Simulation summary

| compound | case | theory | average Zn–O bond distance for coordinated carboxy groups [Å] | mean coordination bond length ⟨Zn–N(amine)⟩ [Å] | mean Zn–O(aqua) distance [Å] | number of solute–H···OH₂ hydrogen bonds to the outer waters | total number of HBs accepted from the outer solvating waters |
|---|---|---|---|---|---|---|---|
| [Zn(C4H5NO4)(H2O)3] in water | octahedral, singlet, ligand bound by 1 amine N and 2 carboxyl O; ligand, in any protonation state: iminodiacetate | B3LYP-D4/C-PCM with 12 explicit outer waters | 2.112 | 2.194 | 2.129 | 6 | 5 |